We ran r2SCAN on a thin (001)-oriented layer of TaPt$_2$ (about 10 Å thick, with Pd for the outermost Pt) and found that its electronic DOS in a window of about ±0.2 eV centered on the Fermi energy is 0.720 states/eV per atom.
When the (110) face of LaPd$_2$GeSb [P4/nmm] (8.9 Å film) is calculated with HSE12, the electronic DOS in a window of about ±0.2 eV centered on the Fermi energy is 0.394 states/eV per atom.
We ran r2SCAN on Ag3Te [I4/mmm] and found that its electronic DOS in a window of about ±0.2 eV centered on the Fermi energy is 0.142 states/eV per atom.
We ran HSE06 on TiTa$_6$Nb$_2$ [P$\bar{3}$m1] and found that its electronic DOS in a window of about ±0.2 eV centered on the Fermi energy is 1.097 states/eV per atom.
When the (110) face of Ti$_3$TaNb [C2/m] (9.6 Å film) is calculated with r2SCAN, the electronic DOS in a window of about ±0.2 eV centered on the Fermi energy is 1.475 states/eV per atom.
We ran r2SCAN on a thin (0001)-oriented layer of ordered GaP$_{0.5}$As$_{0.5}$ (about 13 Å thick, with In for the outermost Ga) and found that its electronic DOS in a window of about ±0.2 eV centered on the Fermi energy is 0.660 states/eV per atom.
When the (001) face of HfAuIn [Cmcm] (6.8 Å film) is calculated with HSE06, the electronic DOS in a window of about ±0.2 eV centered on the Fermi energy is 0.492 states/eV per atom.
We ran PBEsol on the (100) face of IrCu [C2/m] (17.1 Å film) and found that its electronic DOS in a window of about ±0.2 eV centered on the Fermi energy is 1.207 states/eV per atom.
We ran WC on a thin (100)-oriented layer of Ti$_2$ZnAl$_3$ (about 8 Å thick (on the ordered crystal's own axes), with In for the outermost Al) and found that its electronic DOS in a window of about ±0.2 eV centered on the Fermi energy is 0.655 states/eV per atom.
When the (11$\bar{2}$0) face of BaRh$_2$Zn [R3m] (8.7 Å film) is calculated with HSE06, the electronic DOS in a window of about ±0.2 eV centered on the Fermi energy is 0.555 states/eV per atom.
When the (100) surface of Co3AlSi5 [C2/c] (11.4 Å film) is calculated with r2SCAN+rVV10, the electronic DOS in a window of about ±0.2 eV centered on the Fermi energy is 0.452 states/eV per atom.
We ran PBEsol on the (11-20) surface of RuCo2Ag [P3m1] (7.9 Å film) and found that its electronic DOS in a window of about ±0.2 eV centered on the Fermi energy is 1.142 states/eV per atom, its spin polarisation near the Fermi level is -21.31 % and its maximum local spin moment is 1.871 Bohr magnetons.